We ran r2SCAN+rVV10 on HfCp2Me2 adsorbed on dried amorphous SiO2, with strained, exposed Si and 1.4 free OH per nm² (undissociated, 0.69 molecules/nm²) (remark: one small patch, and a learned potential made the glass; the surface is metastable, as it has a lower form; at best metastable, as a reacted form is lower in r2SCAN+rVV10) and found that its surface preparation energy (distortion to the adsorption geometry) is 1.55 eV, its deformation energy of the adsorbate is 1.57 eV, its interaction term of the adsorption energy, with adsorbate and surface in their deformed geometries is -4.41 eV and its nonlocal vdW term of the adsorption energy is -0.48 eV. We ran r2SCAN+rVV10 on AlMe2Cl adsorbed on bare α-Al2O3(1-102) (undissociated, 0.82 molecules/nm²) and found that its surface preparation energy (distortion to the adsorption geometry) is 1.46 eV, its deformation energy of the adsorbate is 2.06 eV, its interaction term of the adsorption energy, with adsorbate and surface in their deformed geometries is -6.60 eV and its nonlocal vdW term of the adsorption energy is -0.47 eV. We ran r2SCAN+rVV10 on C₂H₄ on the hydroxylated (1̄11) facet of monoclinic-phase HfO₂ bearing both terminal (2.3 nm⁻²) and bridging (2.3 nm⁻²) OH (undissociated, 0.76 molecules/nm²) and found that its surface preparation energy (distortion to the adsorption geometry) is 0.07 eV, its deformation energy of the adsorbate is 0.01 eV, its interaction term of the adsorption energy, with adsorbate and surface in their deformed geometries is -0.65 eV, its nonlocal vdW term of the adsorption energy is -0.23 eV, its zero-point vibrational energy difference upon adsorption is 0.06 eV and its maximum harmonic frequency of the adsorbate is 3243 1/cm. We ran r2SCAN+rVV10 on CoCp(CO)2 adsorbed on Si(100)-(2×1), with one OH and one H on each dimer, and every OH on the same side of the row (coverage 0.85 per nm², intact) and found that its surface preparation energy (distortion to the adsorption geometry) is 0.07 eV, its deformation energy of the adsorbate is 0.00 eV, its interaction term of the adsorption energy, with adsorbate and surface in their deformed geometries is -0.66 eV and its nonlocal vdW term of the adsorption energy is -0.33 eV.